Simulation summary

Al₂Mg₆Ba (P4/mmm, No. 123) by LDA -> bulk modulus B 41 GPa
gallium(II) sulfide (GaS) (Pnnm, No. 58) by LDA (remark: doubtful: it includes the strain energy of another functional's geometry) -> formation enthalpy -0.65 eV/atom; vs observed: GaS (P63/mmc): formation enthalpy -50 kcal/mol (298 K)